Crystal; Symmetry; System; Functional; Remark; Result
rutile stannic oxide; P42/mnm; Ni_Sn defect; r²SCAN with HSE06 band edges; -; E(2+/0) - E_VBM 0.27 eV
Fe6Co; R-3; -; r²SCAN+SOC; -; "MAE per unit volume 0.30 MJ/m³; magnetocrystalline anisotropy energy 0.021 meV per magnetic atom; magnetocrystalline anisotropy field μ₀H_A 0.29 T; magnetic hardness parameter κ 0.24; theoretical maximum energy product 524 kJ/m³"
Sr2FeGa3; P63/mmc; -; r²SCAN+SOC; -; orbital moment of Fe for c-axis magnetisation 0.056 μB
Cs2Hg2GeI4; I4/mmm; -; r²SCAN+rVV10; -; "Hg NQCC (absolute value) 87.4 MHz; highest Hg NQR frequency 43.7 MHz"
Ta2V3Fe; R-3m; -; r²SCAN; -; Curie-Weiss temperature θCW 50 K
AgCuAl2Se4; I-42m; -; r²SCAN; signs depend on the cell's orientation; nonlinear optical coefficient d14 4.44 pm/V
FeO(SO4); C2/c; -; r²SCAN+SOC; -; "Fe orbital magnetic moment (spin quantization axis along [1 0 0.42]) 0.005 μB; m_orb(Fe) for M ∥ b 0.011 μB"
SrIrPdGa2; P4/nmm; 193Ir Mössbauer spectrum; r²SCAN; -; "QS(Ir) 3.88 mm/s; electric field gradient Vzz at Ir 25.2 ×10²¹ V/m²; ηQ(Ir) 0.00"
P63/mmc Er(10-11)/Pm-3m KHgF3(110) stack; -; -; r²SCAN+rVV10 with HSE06 band edges; "this method failed a lab check: a barrier's change between two metals on one substrate; 4f levels left out"; Ec − EF at the interface 0.27 eV
K2CrF8; C2/m; -; r²SCAN; -; "potassium 3p occupation number per atom 6.0; VBM-referenced center of mass of the occupied K 3p partial DOS -9.79 eV; chromium 3d occupation number per atom 3.6; VBM-referenced center of mass of the occupied Cr 3d partial DOS -4.58 eV; fluorine 2p occupation number per atom 5.5; VBM-referenced center of mass of the occupied F 2p partial DOS -2.66 eV"
Ti4VNi3; P4/mmm; -; r²SCAN+SOC; -; "MAE per unit volume 0.023 MJ/m³; magnetocrystalline anisotropy energy 0.0079 meV per magnetic atom"
In(101) on ZrC(110) (rock salt structure); -; -; r²SCAN+rVV10; -; "interfacial work of separation 2.38 J m⁻²; effective work of adhesion min(W_sep, 2γ_metal) 1.03 J m⁻²; θc 0 °"
CoRh2Pt5; Fmmm; -; r²SCAN; -; ηQ(Rh) 0.98
Hf3Ir2Zn; Cmmm; 193Ir Mössbauer spectrum; r²SCAN; -; "QS(Ir) 1.07 mm/s; electric field gradient Vzz at Ir 6.90 ×10²¹ V/m²; ηQ(Ir) 0.13"
TlLuTe2; R-3m; -; HSE06+SOC; -; intrinsic Seebeck coefficient along the a axis at 900 K -3 uV/K
RbOsH2Cl8; P-1; 189Os Mössbauer spectrum; r²SCAN+rVV10; -; "Os IS (vs. 189Ir source) 0.13 mm/s; e²qQ for Os 4.44 mm/s; electric field gradient Vzz at Os 6.24 ×10²¹ V/m²; ηQ(Os) 0.97"
Ni2Ir; Immm; 193Ir Mössbauer resonance; r²SCAN; -; "QS(Ir) -1.07 mm/s; electric field gradient Vzz at Ir -6.88 ×10²¹ V/m²; ηQ(Ir) 0.24"
SrAuSbSe3; P21/m; 197Au Mössbauer resonance; r²SCAN+rVV10; -; "QS(Au) 3.26 mm/s; electric field gradient Vzz at Au 30.2 ×10²¹ V/m²; ηQ(Au) 0.30"
YCoC; P42/mmc; -; r²SCAN+SOC; -; "MAE per unit volume -0.25 MJ/m³; magnetocrystalline anisotropy energy -0.071 meV per magnetic atom"
La4IrAsTe2; P2/m; -; r²SCAN+rVV10; -; C46 -8.4 GPa
AgCu2IrCl8; P-1; 193Ir Mössbauer resonance; r²SCAN; -; "QS(Ir) 1.59 mm/s; electric field gradient Vzz at Ir 9.46 ×10²¹ V/m²; ηQ(Ir) 0.76"
Y2Cr2Ni15; R-3m; -; r²SCAN; -; average volume per atom 12.5 A^3/atom
CoPdTe6; P-1; -; r²SCAN; -; "Pd NQCC (absolute value) 20.8 MHz; highest Pd NQR frequency 6.21 MHz"
HfCrGa5; P4/mmm; -; r²SCAN+SOC; -; orbital moment per Cr atom (M ∥ a) 0.001 μB